Calculated properties

cubic CaPb₃ in Pm3̄m, #221 by GW (G₀W₀@PBE) -> calculated band gap 0.00 eV [measured: band gap = 0 eV (L1_2, a metal, no gap)]
RuIr in P-3m1, -3% biaxial strain in the (0001) plane by DFT-r2SCAN -> mean Fermi velocity 5.590 10⁵ m/s, energy relative to the unstrained cell 61.42 meV/atom, mean in-plane stress, positive in tension -25.49 GPa